| Crystal | Space group | experiment | Theory | Remark | Formation energy [eV/atom] |
|---|---|---|---|---|---|
| Ag2In2Se3S | Pm | - | DFT-HSE06 | - | -0.5 |
| cubic AlCuY₂ | No. 225 | - | LAK | doubtful: it includes the strain energy of another functional's geometry | -0.3 |
| trigonal CdHg₃Se₄Sn₄ | No. 156 | - | MACE-MPA-0 (machine-learned potential) | doubtful: it relaxed to a cell whose proportions differ from the given one's by over 8% | -0.2 |
| monoclinic F₆MgZr | No. 12 | - | DFT-r2SCAN | - | -4.0 |
| cubic CuIn₂ | No. 225 | - | DFT-r2SCAN | - | -0.1 |
| rhombohedral HfO₃Sr | No. 148 | HfO3Sr (monoclinic): formation enthalpy -1783.6 kJ/mol (298 K) | DFT (LDA) | - | -3.7 |
| triclinic HfO₆TiW | No. 1 | - | DFT (LDA) | doubtful: it includes the strain energy of another functional's geometry | -2.7 |
| monoclinic MgO₃Zn₂ | No. 9 | - | WC | - | -1.9 |
| tetragonal CdOSc₂Zr | No. 123 | - | mBEEF | - | -1.4 |
| monoclinic Ag₂CuSSe₃Si | No. 8 | - | DFT-r2SCAN | - | -0.3 |
| tetragonal Al₂AsCuS₂ | No. 119 | - | DFT-PBEsol | - | -0.7 |
| orthorhombic FIOSn₂ | No. 67 | - | DFT-PBEsol | - | -1.4 |
| monoclinic As₃I₄SbTe₄ | No. 8 | - | r2SCAN+D3(BJ) | - | -0.3 |
| orthorhombic GeHf | No. 63 | - | r2SCAN-L | - | -0.6 |
| ScPtGa | P-6m2 | - | DFT-r2SCAN | - | -1.1 |
| rhombohedral BGa₄P₅ | No. 160 | - | PET-OMAD-S (machine-learned potential) | - | -0.3 |